Computed values

CuY2Mg3 (No. 166), neutral yttrium vacancy (V_Y), 24-atom supercell, elemental reference states by r2SCAN+D3(BJ)+SOC → E_form 2.09 eV
Y5Ir4Pd (P4/mmm), neutral Ir vacancy (site 1 of 2), 40-atom cell by PBEsol → mean density of states in a window of roughly ±0.4 eV centred on EF 0.528 states/eV per atom
HfTi5N6 (P4/mmm), neutral Ti-on-Hf antisite, 48-atom cell, from the pure elements by HSE06 (remark: doubtful: it includes the strain energy of another functional's geometry) → E_form -0.21 eV
Ga2TiZr2 (No. 12), titanium-site molybdenum (Mo_Ti), 1 out of 7 by HSE06 → mean density of states in a window of roughly ±0.4 eV centred on EF 0.660 states/eV per atom
YTlGeBr6 (P312), neutral Br vacancy, 27-atom cell by HISS (remark: doubtful) → theoretical largest energy gap near the Fermi level 2.014 eV
Tl3CO3F (No. 176) by DD-r2SCANH → theoretical largest energy gap near the Fermi level 4.542 eV, theoretical gap between the highest occupied and lowest unoccupied levels 4.542 eV
double perovskite TiNiLa2O6 by PBEsol → net spin moment 0.20 μB/atom
Zr2Pt2GaAl (P-6m2), Ge substituting for Ga, 1 in 6 by r²SCAN → lattice parameter a 4.460 Å, unit cell dimension c 6.013 Å, average distance from the impurity site to the 3 nearest atoms 2.583 Å, relative change in mean atomic volume -0.010 %
Rb2BaO2 (C2/m), La substituting for Ba, 1 in 7 by PBEsol → ΔE_sub -3.32 eV
Pd2Pt3Mg2 (No. 12) by PBEsol → lattice parameter a 8.596 Å, lattice constant b 3.986 Å, unit cell dimension c 6.266 Å
PbSnSSe (R-3m), (10-10) surface, 3.6 Å film by rMS-RPBEl → theoretical bandgap 0.88 eV
Ni3PdPt2Fe2 (No. 99), neutral nickel-on-iron antisite (Ni_Fe) (next to 4 Ni, 4 Pd and 4 Pt), 32-atom supercell by r²SCAN → mean density of states in a window of roughly ±0.4 eV centred on EF 0.702 states/eV per atom, spin polarisation near the Fermi level -54.72 %, total spin moment per cell 36.99 Bohr magnetons, largest atomic spin magnetic moment 3.453 Bohr magnetons
ZrNi2Ge2 (No. 139), germanium-site silicon (Si_Ge), 1 out of 10 by BEEF-vdW → mean density of states in a window of roughly ±0.4 eV centred on EF 0.642 states/eV per atom
ScGeTaO6(100) slab (No. 102), t_film = 4.6 Å by HSE06 → E_vac − E_VBM 9.00 eV
HgCd2S3 (No. 8), sulfur-site selenium (Se_S) (site 2 of 6), 1 out of 18 by r²SCAN → ΔE_sub 0.12 eV
Co7Hf4Ge6 (No. 229), cobalt-site niobium (Nb_Co) (6-fold site), 1 out of 14 by r2SCAN+rVV10 → ΔE_sub 0.38 eV